Simulation summary

* SnZrTiS6, sheet: PW91 electron affinity χ 5.99 eV
* La$_{2}$YLuO$_{6}$ [P3m1, No. 156]: SevenNet-0 (machine-learned potential) atomic volume 15.0 Å3/atom
* VMoH [Cm], on the lattice of TiMoH: r2SCAN calculated band-gap energy 0.00 eV
* AlN [P6$_{3}$/mmc, No. 194], starting prototype: NiAs: MACE-MPA-0 (machine-learned potential) Hill-averaged shear modulus G$_{H}$ 232.0 GPa, E$_{VRH}$ 542.9 GPa, energy difference ΔE with respect to the zincblende phase 264.7 meV/atom, ν$_{VRH}$ 0.170, v$_{L}$ (polycrystal) 12.01 km/s, v$_{t}$ (polycrystal) 7.572 km/s; vs observed: AlN (P63mc): shear modulus = 131 GPa (ceramic, average over several tests, plate impact tests), Poisson's ratio = 0.24 (ceramic, substrate material), longitudinal speed of sound = 11 km/s, transverse speed of sound = 6280 m/s (ceramic); AlN (hexagonal, P63mc): Young's modulus = 310 GPa